Computed values

Bi2Sb2S3Te3 (#8), +2% isotropic strain within the (010) plane | MACE-MPA-0+D3(BJ) (machine-learned potential) | energy relative to the unstrained cell 3.671 meV/atom | mean in-plane stress, positive in tension 0.962 GPa
CaAl2HfO6 (R32) | LDA | volume 9 Å³ per atom
WSeTe, 2D sheet | LDA (remark: doubtful) | ionization potential 5.6 eV
NbVSe4 (#51) | PBE | bulk modulus 35 GPa
ZnPbTe2 (#186) | PET-OMat-S (machine-learned potential) | volume 38 Å³ per atom
Al2B2N3Sb (#38) | PET-MAD-S 1.6 (machine-learned potential) | volume 15 Å³ per atom
Al8Mn4Zr (#139) | BLYP | volume 15 Å³ per atom
LiNaCl2 (#123), -4.5% biaxial strain parallel to (001), zero out-of-plane strain | GW (G0W0 from PBE) | theoretical band gap 8.6 eV
Ti3O (#149), +1% isotropic strain within the (0001) plane | PBEsol | density of states within about 0.4 eV of the Fermi level 0.646 states/eV per atom | energy relative to the unstrained cell 2.702 meV/atom | mean in-plane stress, positive in tension 3.246 GPa
GeSi3C3Sn (#156), +1.2% isotropic strain within the (11-20) plane | PBE | lattice constant a 3.404 Å | lattice constant c 11.72 Å | density 4.443 g/cm³ | mean distance to the nearest neighbour 2.011 Å | shortest distance from Sn to its first shell of neighbours 2.133 Å | longest distance from Sn to its first shell of neighbours 2.272 Å
chalcopyrite AlCuTe2, uniaxial [110] strain of +1.2% | PBE | mean transverse strain -0.339 %
HfZrPb2O6 (#6) | PBEsol (remark: doubtful) | mean electron mass 0.33 electron masses
MgZnO2 (Cmmm), -0.8% biaxial strain in the (001) plane | PBE | lattice constant a 7.805 Å | lattice constant b 7.827 Å | lattice constant c 3.324 Å | density 3.980 g/cm³ | mean distance to the nearest neighbour 1.966 Å | shortest distance from O to its first shell of neighbours 1.955 Å
GaSb (#221) | r2SCAN | density of states within about 0.2 eV of the Fermi level 0.518 states/eV per atom | mean Fermi velocity 12.70 10⁵ m/s
AlOCl, sheet | HSE06 | theoretical band gap 7.5 eV
Ba3Ti2SnO9 (Cmmm), -1% biaxial strain in the (001) plane | rigid-ion Morse (force field) | energy relative to the unstrained cell 2.093 meV/atom | mean in-plane stress, positive in tension -2.590 GPa
AgAuNi2 (#12), ferromagnetic (100) sheets with alternating magnetization | PBE | density of states within about 0.4 eV of the Fermi level 1.125 states/eV per atom | largest spin moment on one atom 0.383 μB | energy relative to the ferromagnetic start -0.16 meV per Ni atom
TiGe (#216) | RPBE (remark: doubtful: the cell is unstable against strain in DFT) | elastic constant C11 47.06 GPa | elastic constant C12 59.98 GPa | elastic constant C44 -9.37 GPa
GaVC2 (Cm) | PBEsol | volume 12 Å³ per atom
ZrHf3Ba4S12 (#2), uniaxial [001] strain of -2% | r2SCAN | longest distance from Ba to its first shell of neighbours 3.455 Å | mean transverse strain 0.540 %
rocksalt CdSe, uniaxial [111] strain of +1.2% | LDA (VWN) (remark: doubtful) | density of states within about 0.2 eV of the Fermi level 0.242 states/eV per atom
Ti8Si5Ge3 (#10), +1.5% isotropic strain within the (001) plane | r2SCAN | density of states within about 0.4 eV of the Fermi level 0.520 states/eV per atom
SnGeSi2O8 (#1), uniaxial [001] strain of +1.6% | PBE+D3(BJ) | theoretical smallest direct gap 2.866 eV
ZrGe5N8 (#166) | LDA | theoretical smallest direct gap 0.983 eV